Simulation summary

[r²SCAN+rVV10] a-HfO2 (6.7 OH/nm²), reaction Hf(NMe2)4 → HfC8H24N4(H)* (in which the surface's O-H bond parts, with what it took from the surface in brackets; Hf(NMe2)4 = tetrakis(dimethylamido)hafnium) at a full inhibitor layer of dichlorodimethylsilane (bound by SiMe2Cl2 + H* → SiC2H6Cl* + HCl; 3.3 per nm²), 1.19 nm² supercell (remark: one patch of a glass that a learned potential made): q_B(reacting O, TS) from Bader charge analysis = -1.32 e, q_B(reacting H, TS) from Bader charge analysis = 0.58 e, q_B(reacting N, TS) from Bader charge analysis = -1.20 e
[r²SCAN+rVV10] α-cristobalite SiO2(101) with 4.9 single silanols per nm², reaction O-H* + MoCl5 → O-MoCl4* + HCl at a full inhibitor layer of (dimethylamino)trimethylsilane (bound by SiMe3(NMe2) + H* → SiC3H9* + C2H7N; 2.5 per nm²), 1.63 nm² cell: q_B(reacting O, TS) from Bader charge analysis = -1.39 e, q_B(reacting H, TS) from Bader charge analysis = 0.47 e, q_B(reacting Mo, TS) from Bader charge analysis = 2.19 e, q_B(reacting Cl, TS) from Bader charge analysis = -0.40 e